Computed values

[DFT (PBEsol)] Hf2N2O [Cm, no. 8]: E_f = -2.31 eV/atom
[PBE+D3(BJ)] 2H-MoSe2 [P63/mmc], neutral Se vacancy, 24-atom cell: calculated widest DOS gap near the Fermi level E_F = 0.229 eV, calculated highest occupied to lowest unoccupied eigenvalue gap = 0.229 eV; vs measured: undoped MoSe2 (2H, P63/mmc): band gap 1.1 eV (indirect)
[r2SCAN meta-GGA] GeSiO4 [P2_1/c, no. 14], (001) facet, t_film = 9.4 Å: ionization potential (IP) = 7.52 eV
[PET-OMat-S+D3(BJ) (machine-learned potential)] ZrHf2S4Se2 [C2/m, no. 12]: K_0 = 39 GPa
[PBE+D3(BJ)] BiSbSeSTe [P2/m]: mean Se–neighbor distance (3 nearest neighbors) = 2.837 angstrom, mean S–neighbor distance (3 nearest neighbors) = 2.730 angstrom
[DFT (PBE)] HgGeSe2 [Pmn2_1, no. 31] (remark: doubtful: it relaxed to a cell whose proportions differ from the given one's by over 8%): atomic volume = 26.8 Å³/atom
[GLLB-SC] MoW2S5Se [Cm, no. 8], isolated sheet, 1L: calculated band gap = 2.33 eV
[HSE06 hybrid DFT] Ge3Si [P3m1], (11-20) surface, 8.0 Å film, hydrogen-capped: calculated lowest direct bandgap = 2.365 eV